First-principles data

pristine Cu(111), reaction [C4H9S]* + TiI4 → I* + [C4H9S]TiI3 at a full inhibitor layer of butanethiol (bound by BuSH → C4H9S* + ½ H2; 6.1 per nm²), 1.48 nm² supercell by r2SCAN+rVV10 (remark: an inhibitor lifts off the surface, over an unknown barrier; includes a rearrangement of the surface) -> Bader charge of the reacting Cu atom at the transition state 0.13 e, Bader charge of the reacting S atom at the transition state -0.48 e, Bader charge of the reacting Ti atom at the transition state 1.72 e, Bader charge of the reacting I atom at the transition state -0.70 e